First-principles data

Task: estimate the HSE06 on r²SCAN geometries result for a Ga atom (bonded to 4 O; 3.25 Å from the defect) at an O vacancy (charge 0; the missing O was bonded to 2 Ga and 1 Zn; nearest metals Ga at 1.7 Å, Ga at 1.7 Å, Zn at 2.8 Å, Ga at 3.2 Å and Ga at 3.3 Å) in amorphous In-Ga-Zn oxide (In:Ga:Zn = 1:3:2) (remark: such values missed their lab check; a learned potential made the glass; the sign means little, as η is near 1).
Answer: C_Q(⁷¹Ga) -8.1 MHz

Q: What does PBEsol on r²SCAN+rVV10 geometries give for a shorted capacitor of wurtzite Al0.86B0.14N (0001) between N-ended WN(0001) electrodes (8 cation planes thick, ordered alloy with zigzag chains of the rarer cation, NiAs-type WN strained to fit the film, abrupt single-domain model) (remark: the same calculation in r2SCAN+rVV10 missed its lab check; the electrode is strained by up to 5.5%; an electrode reconstructed; includes any change in the interface's bonding)?
A: The Φ$_n$(P away from electrode) − Φ$_n$(P toward electrode) is -0.45 eV.

Task: estimate the r²SCAN+rVV10//rev-vdW-DF2 result for W(110) with adsorbed W(CO)$_4$ (remark: the same calculation in rev-vdW-DF2 missed its lab check; a ligand is bound by another atom than usual).
Answer: formation energy taking W(s), CH$_4$(g), H$_2$O(g) and H$_2$(g) as the reference states 3.92 eV

Q: What does DFT (PBEsol) give for Al_Ta at the 1/2⟨111⟩ screw dislocation in Ta (space group Im$\bar{3}$m) (b = 1/2⟨111⟩, line direction ⟨111⟩, defect spacing of 8.5 Å along the line) (remark: the same calculation in r2SCAN missed its lab check)?
A: The defect–dislocation binding energy, positive for attraction is 0.25 eV.

Q: What does TASK give for extra O atom at an interstitial site near the amorphous HfO$_2$/amorphous InGa$_3$Zn$_2$O$_8$ interface (0.7 Å deep in the amorphous HfO$_2$ measured from interface #1, number of bonds: 1 to O for charge +2 e, 2 to Hf and 2 to Zn for charge -2 e) (remark: one site in one model; includes a wider rearrangement of the stack; not converged with the cell's size; its depth differs with its charge; the same calculation in HSE06 missed its lab check)?
A: The effective electron correlation energy, U_eff, of the defect in charge state +1 is 0.10 eV and the effective electron correlation energy, U_eff, of the defect in charge state 0 is 0.49 eV.

Task: estimate the rev-vdW-DF2 result for an ordered monolayer of the thiol C7H8S (R-SH → RS* + ½ H2, R = benzyl) on bare TiN(100) (3.2 molecules per nm², 2 per cell) (remark: this kind of calculation missed its lab check; such tilts were far too large).
Answer: mean polar angle of the tail axes w.r.t. the surface normal 53 degrees

Q: What does B3LYP-D4/C-PCM give for the B(OH)$_2$-OSi(OH)$_3$ + HF reaction in water (B–O cleavage, borosilicate glass cluster model) (no explicit water beyond the model, etchant concentration 1 mol·L⁻¹, associative mechanism) (remark: this method missed its lab check)?
A: The increase in Gibbs energy at 25 °C across the pair of points setting the barrier in ωB97M-V is 109.2 kJ/mol.

Q: What does PBE0-D3(BJ) on r²SCAN+rVV10 geometries give for one N2 molecule in a-Y$_2$O$_3$ (lowest-energy interstitial site of one cell, centre 2.06 Å from the nearest pristine host atom, shortest contact with the host N···O 2.49 Å) (remark: not checked against measurements; a learned potential made the glass; bonds of the glass change)?
A: The E$_{sol}$ (vs. free gas, < 0 if bound) is 1.03 eV.

Task: estimate the DFT (PBEsol) result for the Ruddlesden–Popper (RP) compound Ba$_4$Ti$_3$O$_{10}$ (biaxially strained (001) film (+2%), Fmm2 phase) (remark: not checked against measurements).
Answer: lowest optical phonon frequency ω(Γ) for the 34-atom cell with no LO-TO correction 63 1/cm and highest Γ-point optical phonon frequency (34-atom cell, without LO-TO splitting) 753 1/cm

Task: estimate the TASK result for In_Hf point defect close to the interface of amorphous HfO$_2$ on amorphous InGaZnO$_4$ (site in the amorphous HfO$_2$ film, 2.1 Å off interface 1, CN = 7 (O)) (remark: one site in one model; a metastable level in HSE06; involves a charge at which the stack's own anions bond to each other; the same calculation in HSE06 missed its lab check).
Answer: +1/0 CTL referenced to the VBM of amorphous InGaZnO$_4$ 0.66 eV

Task: estimate the rev-vdW-DF2 result for an ordered monolayer of the alcohol C10H5F17O (R-OH → RO* + ½ H2, R = 1H,1H,2H,2H-perfluorodecyl) on bare Rh(111) (2.68 molecules per nm², 1 per cell).
Answer: number of gauche defects in the tails 0 per cell, average number of bonds to the surface 3 per molecule and mean O_ads–Rh_surf bond length 2.16 Å

Q: What does optB88-vdW//rev-vdW-DF2 give for MeCp-precovered Ir(211) (1.6 ligands/nm²) with adsorbed NH$_2$NH (A = 1.82 nm²) (remark: the same calculation in rev-vdW-DF2 missed its lab check on clean surfaces; the clean surface's cell may differ in width)?
A: The change in E$_{ads}$ with respect to the pristine surface (positive = less strongly bound) is 0.24 eV.

Q: What does r2SCAN meta-GGA give for an O atom (of a hydroxyl; neighbours In at 2.29 Å (which has 6 O), In at 2.38 Å (5 O), In at 2.41 Å (6 O); H at 0.983 Å; 0.98 Å from the defect) at interstitial H (charge -1; as a hydroxyl; nearest metals Ga at 2.3 Å, In at 2.8 Å, In at 2.8 Å, In at 2.9 Å and Ga at 2.9 Å) in amorphous InGaZnO_x (In/Ga/Zn molar ratio 2/3/1) (remark: not checked against measurements; a learned potential made the glass; metals trap two of the electrons, and in HSE06 such forms are almost never as stable as charge +1; includes a lasting rearrangement of the glass; without the cell's charged background, about 0.2 eV higher per unit of positive charge; with the core hole its sign may differ)?
A: The initial-state ΔBE(O 1s) vs. the O mean in the defect-free film is 0.35 eV and the O 1s binding energy shift without final-state effects, relative to the same atom in the absence of the defect is 0.04 eV.

Q: What does HSE06 hybrid DFT give for substitutional germanium on the aluminum site adjacent to substitutional beryllium on the aluminum site in w-AlN (charge +1, spin 1/2, about C1 symmetry, nucleus: Al with 4 N at 1.86 to 1.90 Å, 1.89 Å from the atom with the most spin)?
A: The quadrupole coupling constant C$_Q$(²⁷Al) is 4.78 MHz, the asymmetry parameter η is 0.41, the spin-up minus spin-down electron count in the atom's Voronoi cell is -0.002 electrons, the PAW-sphere s spin population of the atom is -0.003 electrons, the p-projected spin magnetization within the atom's PAW sphere is -0.005 electrons and the d contribution to the site's PAW-sphere spin magnetisation is 0.004 electrons.

Task: estimate the DD-PBE0 on HSE06 geometries result for Mo on In's site next to Si on In's site in bixbyite In2O3 (space group Ia-3) (charge +2, spin 1, on the In site with 6 O at a mean 2.19 Å and the In site with 6 O at a mean 2.19 Å, about C1 symmetry, nucleus: In with 6 O at 2.12 to 2.33 Å, 3.4 Å from the atom with the most spin) (remark: rough, as it's sensitive to the k-mesh; the isotropic part lacks core polarization).
Answer: isotropic part of the ¹¹⁵In hyperfine interaction 56.0 MHz and axial hyperfine parameter b for indium-115 (with A∥ = a + 2b) 1.02 MHz

Task: estimate the r2SCAN meta-GGA result for an oxygen vacancy defect in rhombohedral perovskite LaAlO$_3$ (M$_{tot}$ = 0 μ_B at q = +2, M$_{tot}$ = 1 μ_B at q = +1) (remark: such barriers missed their lab check, and real ones can be far lower).
Answer: nonradiative electron capture barrier in the Marcus approximation, charge state +2 before capture 0.05 eV, classical hole trapping barrier from configuration-coordinate potential energy curves, defect charge +1 before capture 0.64 eV and Marcus barrier for hole capture in charge state +1 0.55 eV

Q: What does r2SCAN meta-GGA give for substitutional silicon on the zirconium site adjacent to substitutional carbon on the oxygen site in monoclinic ZrO$_2$ (space group P2$_1$/c) (charge +3, at a 3-fold site of O, C1 symmetry, local vibrational mode: the 2nd highest of 3, mainly a stretch of O-C) (remark: its lab check passed, but had no case like this)?
A: The change in harmonic wavenumber when the defect's carbon-12 atom is replaced by carbon-13 is -28.3 1/cm, the Δω$_{harm}$ (²⁸Si→³⁰Si at defect Si) is -0.8 1/cm and the change in harmonic vibrational frequency on ¹⁸O labelling of one ¹⁶O lying 1.38 Å from the C of the defect is -14.5 1/cm.

Task: estimate the harmonic transition-state theory on RPBE//rev-vdW-DF2 result for H$_2$O* → OH* + H* on Mo(321) precovered with 7.2 Cl/nm² (A = 1.11 nm²) (remark: any barrier to entering the layer is left out).
Answer: log10(s$_r$) at 300 °C, with s$_r$ the reactive sticking coefficient without blocking by the layer -5.1

Task: estimate the r²SCAN+rVV10 result for the reaction O-NbF4* + H2O → O-NbF3(OH)* + HF (co-reactant's ligand exchange; following O-H* + NbF5 → O-NbF4* + HF; the grafted Nb is bonded to one O and one OH of the surface) on α-cristobalite SiO2(101) with 4.9 single silanols per nm² (1.63 nm² cell) (remark: not checked against measurements).
Answer: reactant adsorption energy (negative if bound) -0.97 eV, E$_{rxn}$ (non-interacting reactants to non-interacting products) 0.46 eV, final-state energy with the by-product desorbed, referenced to the isolated reactants (best site found) 0.22 eV, energy of the adsorbed products relative to the separated reactants, prior to desorption -0.11 eV and E$_{des}$ of the gas-phase product 0.57 eV

Q: What does r²SCAN-D4/SMD//B3LYP-D4 give for the oxidation of the Si-Si bond in the silicon cluster model SiH(SiH$_3$)$_2$-SiH$_3$ by H$_2$O$_2$ in aqueous solution (etchant 1 mol/L, concerted oxidation, no added explicit water molecules) (remark: this method missed its lab check; another saddle is lower in this method)?
A: The Δ‡G at 25 °C (greatest increase from the reactants or any preceding local minimum) is 153.3 kJ/mol and the lg(k/s⁻¹) per bond from Eyring theory at 25 °C and c(etchant) = 1 mol/L is -14.1.

Q: What does HSE06 hybrid DFT give for an oxygen vacancy defect adjacent to substitutional silicon on the hafnium site in ordered Hf$_{0.5}$Zr$_{0.5}$O$_2$ (space group Pc) (polar orthorhombic phase, Hf and Zr in alternate (001) planes, charge +1, spin 1/2, on the O site with 2 Hf and 2 Zr at a mean 2.19 Å, about C1 symmetry, nucleus: Si with 5 O at 1.72 to 1.87 Å, part of the defect, 3.79 Å from the atom with the most spin) (remark: this charge is never the stable one; the isotropic part lacks core polarization)?
A: The ²⁹Si HFC A$_{xx}$ (principal value of smallest magnitude) is -5.77 MHz, the intermediate-magnitude principal value of the ²⁹Si hyperfine tensor is -5.84 MHz and the silicon-29 hyperfine interaction along the principal axis of strongest coupling is -6.96 MHz.

Q: What does r²SCAN+rVV10 give for the band of the antisymmetric C-H stretch of CH3 bonded to Si (6 modes per cell) at the reacting site after the step SiMe3(NMe2) → SiMe3* + NMe2* on Ge(100)-p(2×2) (clean, buckled dimers) (simulation cell of 1.3 nm²) (remark: the product may have lower forms)?
A: The lowest harmonic normal-mode frequency within the band is 3071 1/cm, the harmonic wave number of the uppermost mode in the band is 3110 1/cm, the harmonic infrared absorption frequency for surface-normal polarisation is 3083 1/cm and the harmonic frequency ω as probed by a surface-parallel IR field is 3091 1/cm.

Task: estimate the r²SCAN on r²SCAN+rVV10 geometries result for the reaction Si-O + H2 → Si-H + H-O of one molecule with one Si-O bond in a-MgSiO$_3$ (one site selected for a low-lying product, d(Si–O) = 1.62 Å, attacked Si with 4 O neighbors, leaving O with 1 Si and 2 Mg, ∠ at O = 91° and 170° from this bond) (remark: not checked against measurements; a learned potential made the glass; other bonds change too; the search is unsure in glasses with a metal).
Answer: E(pre-reaction complex) − E(empty glass) − E(free molecule) 0.68 eV

Task: estimate the r²SCAN+rVV10 result for WCl$_5$/fluorinated β-Ga$_2$O$_3$(010) (F_t 2.9 nm⁻², F_br 8.7 nm⁻²) (undissociated, 0.73 molecules/nm²) (remark: the surface is metastable, as it has a lower form; at best metastable, as a reacted form is lower in r2SCAN+rVV10; a bond of the surface opens).
Answer: surface deformation energy 5.20 eV, deformation energy of the adsorbate 2.32 eV, interaction energy of the deformed adsorbate and surface -9.82 eV, nonlocal vdW term of the adsorption energy -0.54 eV, adsorption-induced change in zero-point energy 0.04 eV and highest normal-mode wavenumber of the adsorbate in the harmonic approximation 401 1/cm